Task: estimate the PBE+D3(BJ) result for monoclinic AlGa<sub>5</sub>PSb<sub>5</sub> [Cm] (remark: doubtful: it includes the strain energy of another functional's geometry).
Answer: mixing energy relative to Ga<sub>5</sub>AlSb<sub>6</sub> and Ga<sub>5</sub>AlP<sub>6</sub> in the Cm structure 29.58 meV per atom